First-principles data

PBEsol on HSE06 geometries predicts that the Mg<sub>Ga</sub>–Fe<sub>Ga</sub> center in wurtzite GaN (P6<sub>3</sub>mc) (charge -1, spin 5/2, about Cs symmetry, nucleus: Ga with 4 N at 1.94 to 1.95 Å, 3.19 Å from the atom with the most spin, mean of 2 alike) (remark: the isotropic part lacks core polarization) has an isotropic ⁶⁹Ga hyperfine coupling a of 10.4 MHz and an axial ⁶⁹Ga hyperfine coupling b (A∥ = a + 2b) of 1.11 MHz.
DD-PBE0 on HSE06 geometries predicts that Pt<sub>Ga</sub> in zinc-blende GaAs (F-43m) (charge 0, spin 3/2, about Td symmetry, nucleus: Ga with 4 As at 2.45 to 2.46 Å, 8.01 Å from the atom with the most spin, mean of 12 alike) (remark: the ground state is unsure; the isotropic part lacks core polarization) has an isotropic ⁶⁹Ga hyperfine coupling a of 6.18 MHz and an axial ⁶⁹Ga hyperfine coupling b (A∥ = a + 2b) of 0.63 MHz.
HSE06 predicts that the Li<sub>Ga</sub>–Ca<sub>Ga</sub> center in β-Ga<sub>2</sub>O<sub>3</sub> (charge -2, spin 1/2, on the Ga site with 4 O at a mean 1.84 Å and the Ga site with 6 O at a mean 2.00 Å, about C1 symmetry, nucleus: Ga with 6 O at 1.84 to 2.12 Å, 4.14 Å from the atom with the most spin) (remark: the isotropic part lacks core polarization) has an isotropic ⁶⁹Ga hyperfine coupling a of -6.64 MHz and an axial ⁶⁹Ga hyperfine coupling b (A∥ = a + 2b) of 0.54 MHz.